Task: estimate the SevenNet-l3i5 (machine-learned potential) result for PtPd3Ni4 (space group I4/mmm) ((001) plane strained biaxially by +3%).
Answer: volume 14 Å³/atom

Task: estimate the optB88-vdW result for InCuO (space group Cmme) (under 5 GPa pressure).
Answer: volume 15 Å³/atom